DFT results

Calculations on Mn<sub>3</sub>Fe<sub>3</sub>Ge<sub>2</sub> (P-6m2, No. 187) (-1.5% [0001] uniaxial strain) with GGA-PBEsol yield a magnetic moment of 1.3 μB/atom.
With GGA-PBE, we obtain for MgH<sub>4</sub>O<sub>2</sub>Cl<sub>2</sub> (C2/m, No. 12) (shear strain of +3.38% between the [001] and [010] directions) (remark: without LO-TO splitting) a highest-frequency Γ mode without LO–TO splitting of 3500 cm^-1.
Calculations on Sb<sub>2</sub>SSeI<sub>2</sub> (Pmn2<sub>1</sub>, No. 31) (+2.4% [010] uniaxial strain) with r2SCAN+rVV10 yield an effective mass of electrons of 0.33 m_0.
With rev-vdW-DF2, we obtain for Co<sub>4</sub>Al<sub>3</sub>Fe (P4/mmm, No. 123) ((100) biaxial strain, ε = +3%) (remark: doubtful) a density of states within about 0.2 eV of the Fermi energy of 0.355 states/eV per atom and a spin polarisation near the Fermi level of 36.49 %.
Calculations on K<sub>5</sub>LiS<sub>6</sub> (Amm2, No. 38) with HSE06@PBE yield a calculated minimum vertical band gap of 2.804 eV.
With LDA, we obtain for ZrTiN<sub>2</sub> (R-3m, No. 166) a volume of 10 Å^3/atom.
Experiment gives unstrained GaN (wurtzite, P63mc) a band gap of 3.5 eV (300 K). With HSE06@PBE, we obtain for wurtzite GaN (P63mc) (+2% uniaxial strain along [0001], other dimensions held) a calculated minimum vertical band gap of 2.963 eV.
Calculations on RuSi (P213) (on the lattice of CoSi) with MACE-MPA-0 (machine-learned potential) yield a VRH shear modulus G of 206.9 GPa, a Young's modulus (Voigt–Reuss–Hill average) of 541.0 GPa, a c<sub>11</sub> of 720.5 GPa, a c<sub>12</sub> of 341.4 GPa and a c<sub>44</sub> of 219.4 GPa.
Calculations on SiSnO<sub>4</sub> (Cmmm, No. 65) with GGA-PBE (remark: without LO-TO splitting) yield a highest-frequency Γ mode without LO–TO splitting of 802 cm^-1.
With vdW-DF-cx, we obtain for PdSeTe (P3m1, No. 156) (remark: doubtful: it includes the strain energy of another functional's geometry) a formation energy per atom of -0.3 eV/atom.
With GGA-PBEsol, we obtain for Ti<sub>2</sub>Nb<sub>2</sub>VN<sub>5</sub> (I4mm, No. 107) a volume of 10 Å^3/atom.
Calculations on CoPdNi2Ge4 (Pm) (-1.2% biaxial strain in the (001) plane) with GGA-PBE yield a density of states within about 0.2 eV of the Fermi energy of 0.334 states/eV per atom.
Calculations on Ti<sub>2</sub>V<sub>2</sub>Mn<sub>2</sub>FeCo (P4mm, No. 99) with GGA-PBEsol yield a volume of 12 Å^3/atom.
Calculations on LuGe<sub>2</sub>TaO<sub>6</sub> (Fm-3m, No. 225) with GGA-PBE (remark: doubtful: it includes the strain energy of another functional's geometry) yield a formation energy per atom of -1.9 eV/atom.
Calculations on CuCo<sub>2</sub>GaO<sub>4</sub> (C2/m, No. 12) ((100) biaxial strain, ε = +2.4%) with LDA yield a cell length a of 11.54 Å, a b of 2.839 Å, a c-axis lattice parameter of 4.936 Å, a crystallographic density D<sub>x</sub> of 6.528 g/cc, a ⟨d<sub>NN</sub>⟩ of 1.889 Å and a minimum first-shell coordination distance d<sub>min</sub> of Co of 1.873 Å.
With AM05, we obtain for BaSrZr<sub>2</sub>O<sub>6</sub> (Amm2, No. 38) (+2.4% uniaxial deformation along [001], cell otherwise fixed) (remark: doubtful) a hole effective mass (harmonic mean over directions) of 1.422 m_0.
With r2SCAN+D3(BJ), we obtain for NaEuGa6 (P4/mmm) a calculated electronic band gap of 0.0 eV.
With GGA-PBE, we obtain for Ba<sub>2</sub>Sn (Pnma, No. 62) a formation energy per atom of -0.6 eV/atom.
Calculations on GeSiO<sub>4</sub> (C2, No. 5) with HSE06@PBE yield a calculated minimum vertical band gap of 6.328 eV.
Calculations on zirconium(IV) silicate (ZrSiO<sub>4</sub>) (P4/nbm, No. 125) (shear strain of +3% between the [100] and [001] directions) with rSCAN yield a calculated minimum vertical band gap of 3.920 eV.
Calculations on CuPt-ordered InGaAs<sub>2</sub> (R3m, No. 160) ((0001) biaxial strain, ε = +3.6%) with GGA-PBE (remark: without LO-TO splitting) yield a highest-frequency Γ mode without LO–TO splitting of 236 cm^-1.
Calculations on HfTi<sub>3</sub>O<sub>8</sub> (C2/m, No. 12) (+3.6% biaxial (001) strain at constant perpendicular cell length) with GGA-PBEsol yield a strain energy of 44.08 meV per atom and a mean biaxial stress (tension positive) of 16.83 GPa.
With PBE+D3, we obtain for Al3NAs2 (Imm2) a density of states within about 0.2 eV of the Fermi energy of 0.030 states/eV per atom.
Calculations on Ca<sub>2</sub>P (R-3m, No. 166) with LDA yield a volume of 32 Å^3/atom.